Computed values

With DD-RSH-CAM, we obtain for sodium at a substitutional site (NaSi) in c-Si a dNN(Na–Si) at q = -2 of 2.67 Å and a distance of the Na atom from the lattice site, charge -2 of 1.08 Å.